Computed values

| Formula | Space group | Case | Theory | Result |
|---|---|---|---|---|
| aluminum gallium antimonide (Al5GaSb6) | No. 157 | - | PBE | bulk modulus 49 GPa |
| Pt3TeSSe4 | No. 8 | pressurized to 1 GPa | LDA | atomic volume 19.9 Å³ per atom |